With r²SCAN+rVV10, we obtain for Tl3Np3TiS8 (space group R-3m) a saturation magnetic polarisation Js of 0.35 T and a DOS spin polarization at EF of 100 %.
With r2SCAN, we obtain for Sc2Ti (space group C2/m) a highest spin moment in any atom-centred sphere of 1.22 μ_B.
With r²SCAN+U, we obtain for Co3NbO8 (space group P1) a Curie point of 19 K, a TMF of 44 K, a Weiss temperature of -9.8 K and a width of the magnon spectrum of 44 meV.
Calculations on CaPtBi (space group Pnma) with r2SCAN yield a calculated energy band gap of 0.0 eV.